Computed values

Sr2AuAs in Fm-3m
functional: DFT-PBEsol
lowest zone-centre optic mode frequency (negative when imaginary): 63.18 cm^-1
average lattice thermal conductivity at room temperature: 1.197 W m-1 K-1
average κL at room temperature (isotopically pure): 1.198 W m-1 K-1

BaNbP2O8 in C2/m, +2.25% uniaxial strain along [100], other dimensions held
functional: MACE-MPA-0 (machine-learned potential)
lowest zone-centre optic mode frequency (negative when imaginary): 16.99 cm^-1

rhombohedral Cd₄Hg₃S₆Se in R3m, at 1 GPa
functional: DFT-PBEsol
lowest zone-centre optic mode frequency (negative when imaginary): 15.47 cm^-1

PbBiVO5 in P-1, at 10 GPa
functional: DFT-r2SCAN
lowest zone-centre optic mode frequency (negative when imaginary): 53.64 cm^-1
⟨ε∞⟩: 5.616
mean long-wavelength refractive index: 2.370